Task: estimate the LAK result for copper(II) oxide (Cmce) ((001) biaxial strain, ε = +2.4%).
Answer: density of states within about 0.2 eV of the Fermi level 0.575 states/eV per atom

Task: estimate the PBE result for Ho$_3$Ni$_{11}$C$_4$ (P6/mmm).
Answer: formation energy -0.15 eV per atom

Q: What does PET-OMat-S (machine-learned potential) give for ScNbFe4 (P-6m2)?
A: The shear modulus (Hill average) is 61.78 GPa, the Young's modulus (Hill average) is 157.7 GPa, the elastic constant C11 is 201.7 GPa, the elastic constant C12 is 67.74 GPa, the elastic constant C13 is 72.77 GPa and the elastic constant C33 is 229.5 GPa.

Task: estimate the PW91 result for Ni7AuIn4 (P-6m2) (at 12 GPa).
Answer: computed band gap 0.00 eV

Q: What does LDA give for gray arsenic (R$\bar{3}$m)?
A: The shear modulus (Hill average) is 46.85 GPa, the Young's modulus (Hill average) is 112.8 GPa and the Poisson's ratio (Hill average) is 0.204.
In the lab, it shows a Young's modulus of 75.8 GPa.

Q: What does PBE0 give for wurtzite aluminum nitride (uniaxial [0001] strain of -2%)?
A: The computed band gap is 6.25 eV.
Experimentally, unstrained AlN (wurtzite, P63mc) has a band gap of 6.2 eV (300 K, direct).

Task: estimate the PBEsol result for CSiO$_4$ (I4$_1$md) (remark: without LO-TO splitting).
Answer: highest zone-center phonon frequency 2430 cm⁻¹

Q: What does PBE give for WTiV$_2$Se$_8$ (C2/m)?
A: The net magnetic moment is 0.29 μB per atom.